Computed values

| Compound | Symmetry | Case | Method | Remark | Result |
|---|---|---|---|---|---|
| CdTe | #216 | perfect dislocation of pure screw character, Burgers vector 1/2⟨110⟩, line along ⟨110⟩, core structure: shuffle set, in the middle of a six-membered ring, dipole array with cores 23 Å apart | DFT (r2SCAN) | not checked against measurements | smallest bond angle (at the core) 89 degrees; largest bond angle (at the core) 134 degrees; lowest change in an atom's Voronoi volume from the bulk (at the core) -2.9 %; highest change in an atom's Voronoi volume from the bulk (at the core) 0.7 % |
| InAs | #216 | Frank partial at the edge of a vacancy-type faulted loop, 1/3⟨111⟩ partial dislocation, line along ⟨110⟩, fault in the (111) plane, core configuration of lowest energy found, periodic dipoles with 16 Å between cores | DFT (r2SCAN) | not checked against measurements; the cell has little or no gap, so it may not be converged | smallest bond angle (at the As core) 69 degrees; largest bond angle (at the As core) 147 degrees |
| InN | #186 | edge-type threading dislocation, b = 1/3⟨11-20⟩, line direction [0001], slip plane (1-100), lowest-energy core found, dislocation dipole with 19 Å core separation | DFT (r2SCAN) | not checked against measurements | smallest bond angle (at the core) 84 degrees; largest bond angle (at the core) 143 degrees; lowest change in an atom's Voronoi volume from the bulk (at the core) -15.4 %; highest change in an atom's Voronoi volume from the bulk (at the core) 18.4 % |
| GaAs | #216 | perfect dislocation of pure screw character, Burgers vector 1/2⟨110⟩, line along ⟨110⟩, core structure: glide set, reconstructed with a double period, dipole array with cores 20 Å apart | DFT (r2SCAN) | not checked against measurements | smallest bond angle (at the core) 91 degrees; largest bond angle (at the core) 127 degrees; lowest change in an atom's Voronoi volume from the bulk (at the core) -3.6 %; highest change in an atom's Voronoi volume from the bulk (at the core) 5.7 % |
| Si | #227 | interstitial-type Frank partial dislocation, Burgers vector 1/3⟨111⟩, line along ⟨110⟩, fault plane (111), core structure: 5/7 ring, with every atom fourfold, dipole array with cores 19 Å apart | DFT (r2SCAN) | not checked against measurements | smallest bond angle (at the core) 86 degrees; largest bond angle (at the core) 133 degrees; lowest change in an atom's Voronoi volume from the bulk (at the core) -11.9 %; highest change in an atom's Voronoi volume from the bulk (at the core) 10.2 % |
| ZnO | #186 | edge-type threading dislocation, Burgers vector 1/3⟨11-20⟩, line along [0001], glide plane (1-100), core structure: 8 ring, dipole array with cores 18 Å apart | DFT (r2SCAN) | not checked against measurements | smallest bond angle (at the core) 86 degrees; largest bond angle (at the core) 135 degrees; lowest change in an atom's Voronoi volume from the bulk (at the core) -6.5 %; highest change in an atom's Voronoi volume from the bulk (at the core) 8.7 % |
| C | #227 | perfect dislocation of pure screw character, Burgers vector 1/2⟨110⟩, line along ⟨110⟩, core structure: glide set, reconstructed with a double period, dipole array with cores 12 Å apart | DFT (r2SCAN) | not checked against measurements | smallest bond angle (at the core) 93 degrees; largest bond angle (at the core) 124 degrees; lowest change in an atom's Voronoi volume from the bulk (at the core) -3.5 %; highest change in an atom's Voronoi volume from the bulk (at the core) 8.7 % |
| ZnSe | #216 | Frank partial at the edge of a vacancy-type faulted loop, 1/3⟨111⟩ partial dislocation, line along ⟨110⟩, fault in the (111) plane, core configuration of lowest energy found, periodic dipoles with 17 Å between cores | DFT (r2SCAN) | not checked against measurements | smallest bond angle (at the Zn core) 59 degrees; largest bond angle (at the Zn core) 147 degrees; lowest change in an atom's Voronoi volume from the bulk (at the Zn core) -8.7 %; highest change in an atom's Voronoi volume from the bulk (at the Zn core) 24.4 % |
| BP | #216 | Frank partial at the edge of a vacancy-type faulted loop, Burgers vector 1/3⟨111⟩, line along ⟨110⟩, fault plane (111), core structure: 5/7 ring, with every atom fourfold, dipole array with cores 13 Å apart | DFT (r2SCAN) | not checked against measurements; the cell has little or no gap, so it may not be converged | smallest bond angle (at the P core) 83 degrees; largest bond angle (at the P core) 142 degrees |
| AlN | P63mc | Frank–Shockley partial, Burgers vector 1/6⟨2-203⟩, line along ⟨11-20⟩, fault plane (0001), lowest core structure found, dipole array with cores 16 Å apart | DFT (r2SCAN) | not checked against measurements | smallest bond angle (at the Al core) 76 degrees; largest bond angle (at the Al core) 128 degrees; lowest change in an atom's Voronoi volume from the bulk (at the Al core) -9.1 %; highest change in an atom's Voronoi volume from the bulk (at the Al core) 24.0 % |